DFT results

r²SCAN run on L21 Fe₂MnSi finished: density = 7.49 g/cm³, energy above competing phases = 84 meV/atom, cohesive energy = 4.49 eV/atom, states at Fermi level = 0.58 per eV per atom
r²SCAN run on YCo2Ge2 (I4/mmm), no spin finished: density = 7.53 g/cm³, states at Fermi level = 0.467 per eV per atom
r²SCAN run on MnNi₇ (P4/mmm) finished: density = 8.91 g/cm³, energy above competing phases = 15 meV/atom, cohesive energy = 4.56 eV/atom, states at Fermi level = 1.07 per eV per atom
r²SCAN run on BaZn₂O₃ (Immm), treated as non-magnetic finished: density = 6.59 g/cm³, cohesive energy = 4.28 eV/atom